First-principles data

- decomposition of surface-bound CH$_3$Cl to surface-bound CH$_3$ and chlorine adatom on Ni(111): harmonic transition-state theory on RPBE//rev-vdW-DF2 (remark: the reactant is unbound in this method, so this means little) log10 of the forward rate constant in s⁻¹ at 200 °C 7.6, log10 of the forward rate constant in s⁻¹ at 300 °C 8.7, log10 of the forward rate constant in s⁻¹ at 400 °C 9.4
- decomposition of surface-bound CHCHO to surface-bound CHCO and hydrogen adatom on Cu(111): harmonic transition-state theory on r2SCAN+rVV10//rev-vdW-DF2 (remark: the same calculation in rev-vdW-DF2 missed its lab check on barriers) log10 of the forward rate constant in s⁻¹ at 200 °C 4.2, log10 of the forward rate constant in s⁻¹ at 300 °C 5.9, log10 of the forward rate constant in s⁻¹ at 400 °C 7.1, log10 of the reverse rate constant in s⁻¹ at 300 °C, per site at unit coverages 5.8
- CH$_3$NCH(ads) → CH$_3$NC(ads) + H(ads) on Ni-terminated δ-Ni$_2$Si(100) (axes b < a < c): harmonic transition-state theory on RPBE//rev-vdW-DF2 log10 of the forward rate constant in s⁻¹ at 200 °C 2.9, log10 of the forward rate constant in s⁻¹ at 300 °C 4.8, log10 of the forward rate constant in s⁻¹ at 400 °C 6.2, log10 of the reverse rate constant in s⁻¹ at 300 °C, per site at unit coverages 5.4
- reaction Rh(EtCp)* + O* → Rh(cyclo[C(CHCH3)CHCHCHCH])* + OH* on Rh(111): harmonic transition-state theory on rev-vdW-DF2 (remark: this method missed its lab check on barriers; the barrier may be too low, as DFT didn't follow the whole path) log10 of the forward rate coefficient in s⁻¹ per surface site at 200 °C, for unit coverages of the reactants 3.1, log10 of the forward rate coefficient in s⁻¹ per surface site at 300 °C, for unit coverages of the reactants 4.8, log10 of the forward rate coefficient in s⁻¹ per surface site at 400 °C, for unit coverages of the reactants 6.0, log10 of the reverse rate constant in s⁻¹ at 300 °C, per site at unit coverages 5.1
- dissociation of adsorbed NH$_2$ into adsorbed NH and an adsorbed H atom on Si-terminated MnP-type RhSi(011) (axes b < a < c): harmonic transition-state theory on r2SCAN+rVV10//rev-vdW-DF2 (remark: the same calculation in rev-vdW-DF2 missed its lab check on barriers) log10 of the forward rate constant in s⁻¹ at 200 °C -6.7, log10 of the forward rate constant in s⁻¹ at 300 °C -3.3, log10 of the forward rate constant in s⁻¹ at 400 °C -1.0, log10 of the reverse rate constant in s⁻¹ at 300 °C, per site at unit coverages 8.2
- ligand loss from Ru(acac)(CH$_3$C(O)CHC(CH$_2$)O)* to give Ru(acac)* and CH$_3$C(O)CHC(CH$_2$)O* on Ru(10$\bar{1}$5), acac: acetylacetonate: harmonic transition-state theory on RPBE//rev-vdW-DF2 log10 of the forward rate constant in s⁻¹ at 200 °C 1.2, log10 of the forward rate constant in s⁻¹ at 300 °C 3.4, log10 of the forward rate constant in s⁻¹ at 400 °C 4.9, log10 of the reverse rate constant in s⁻¹ at 300 °C, per site at unit coverages 2.9
- decomposition of surface-bound CH$_3$CH$_2$CH$_2$ to surface-bound CH$_3$CHCH$_2$ and hydrogen adatom on Mo(321): harmonic transition-state theory on optB88-vdW//rev-vdW-DF2 (remark: the same calculation in rev-vdW-DF2 missed its lab check on barriers) log10 of the forward rate constant in s⁻¹ at 200 °C 12.0, log10 of the forward rate constant in s⁻¹ at 300 °C 12.2, log10 of the forward rate constant in s⁻¹ at 400 °C 12.3, log10 of the reverse rate constant in s⁻¹ at 300 °C, per site at unit coverages 8.4
- SiCl$_2$I* dissociation to SiClI* and Cl* on Mo/Si-terminated t-MoSi$_2$(110): harmonic transition-state theory on optB88-vdW//rev-vdW-DF2 (remark: the same calculation in rev-vdW-DF2 missed its lab check on barriers) log10 of the forward rate constant in s⁻¹ at 200 °C 12.0, log10 of the forward rate constant in s⁻¹ at 300 °C 12.1, log10 of the forward rate constant in s⁻¹ at 400 °C 12.2, log10 of the reverse rate constant in s⁻¹ at 300 °C, per site at unit coverages 11.8
- Pt(CH$_3$)* + O* → Pt(CH$_2$)* + OH* on Pt(111): harmonic transition-state theory on optB88-vdW//rev-vdW-DF2 (remark: the same calculation in rev-vdW-DF2 missed its lab check on barriers) log10 of the forward rate coefficient in s⁻¹ per surface site at 200 °C, for unit coverages of the reactants -3.1, log10 of the forward rate coefficient in s⁻¹ per surface site at 300 °C, for unit coverages of the reactants -0.5, log10 of the forward rate coefficient in s⁻¹ per surface site at 400 °C, for unit coverages of the reactants 1.4, log10 of the reverse rate constant in s⁻¹ at 300 °C, per site at unit coverages 1.2
- reaction AlH3(N(CH3)3)* → AlH3* + N(CH3)3* on Al/Ni-terminated NiAl(110) precovered with 4.3 CO per nm², lateral cell area: 0.94 nm²: harmonic transition-state theory on optB88-vdW//rev-vdW-DF2 (remark: the same calculation in rev-vdW-DF2 missed its lab check on clean surfaces' barriers; may be too fast, as any rise to the separated fragments isn't counted) log10 of the forward rate constant in s⁻¹ at 200 °C 4.5, log10 of the forward rate constant in s⁻¹ at 300 °C 6.1, log10 of the forward rate constant in s⁻¹ at 400 °C 7.3, log₁₀ of the reaction probability per gas-surface collision at 300 °C, without blocking by the layer 0.0
- reaction Al(N(CH$_3$)$_3$)* → Al* + N(CH$_3$)$_3$* on Al/Rh-terminated RhAl(110): harmonic transition-state theory on rev-vdW-DF2 (remark: this method missed its lab check on barriers) log10 of the forward rate constant in s⁻¹ at 200 °C 2.7, log10 of the forward rate constant in s⁻¹ at 300 °C 4.6, log10 of the forward rate constant in s⁻¹ at 400 °C 5.9, log10 of the reverse rate constant in s⁻¹ at 300 °C, per site at unit coverages 8.6
- Ir(cyclo[C(CHCH$_3$)CHCHCHCH])(cod)* → Ir(cod)* + cyclo[C(CHCH$_3$)CHCHCHCH]* on Ir(211), cod: 1,5-cyclooctadiene: harmonic transition-state theory on RPBE//rev-vdW-DF2 (remark: the barrier may be far too high, as the path may not begin at the reactant's lowest pose) log10 of the forward rate constant in s⁻¹ at 200 °C 4.7, log10 of the forward rate constant in s⁻¹ at 300 °C 6.1, log10 of the forward rate constant in s⁻¹ at 400 °C 7.0, log10 of the reverse rate constant in s⁻¹ at 300 °C, per site at unit coverages -7.9
- CH$_3$NCH$_2$CH* → CH$_3$N* + CH$_2$CH* on Ni/Si-terminated NiSi(111): harmonic transition-state theory on r2SCAN+rVV10//rev-vdW-DF2 (remark: the same calculation in rev-vdW-DF2 missed its lab check on barriers) log10 of the forward rate constant in s⁻¹ at 200 °C -1.6, log10 of the forward rate constant in s⁻¹ at 300 °C 1.0, log10 of the forward rate constant in s⁻¹ at 400 °C 2.8, log10 of the reverse rate constant in s⁻¹ at 300 °C, per site at unit coverages -5.6
- dissociation of adsorbed TiBr$_2$ into adsorbed TiBr and an adsorbed Br atom on Al-terminated γ-TiAl(110): harmonic transition-state theory on optB88-vdW//rev-vdW-DF2 (remark: the same calculation in rev-vdW-DF2 missed its lab check on barriers) log10 of the forward rate constant in s⁻¹ at 200 °C 3.9, log10 of the forward rate constant in s⁻¹ at 300 °C 5.3, log10 of the forward rate constant in s⁻¹ at 400 °C 6.4, log10 of the reverse rate constant in s⁻¹ at 300 °C, per site at unit coverages 11.5
- the reaction W((CH3)3CN)2(N(CH3)2)2* → W((CH3)3CN)2(CH3NCH2)(N(CH3)2)* + H* on Si-terminated tetragonal WSi2(112): harmonic transition-state theory on RPBE//rev-vdW-DF2 log10 of the forward rate constant in s⁻¹ at 200 °C -5.4, log10 of the forward rate constant in s⁻¹ at 300 °C -2.1, log10 of the forward rate constant in s⁻¹ at 400 °C 0.2, log10 of the reverse rate constant in s⁻¹ at 300 °C, per site at unit coverages -2.8, log10 of the reaction probability per gas-surface collision at 300 °C -25.9
- surface reaction cyclo[CCH(O)CHCCHCH](a) → CHCCHCHCCHO(a) on the W(110) facet: harmonic transition-state theory on RPBE//rev-vdW-DF2 log10 of the forward rate constant in s⁻¹ at 200 °C 10.8, log10 of the forward rate constant in s⁻¹ at 300 °C 11.3, log10 of the forward rate constant in s⁻¹ at 400 °C 11.7, lg(k$_{rev}$/s⁻¹) at 300 °C -4.9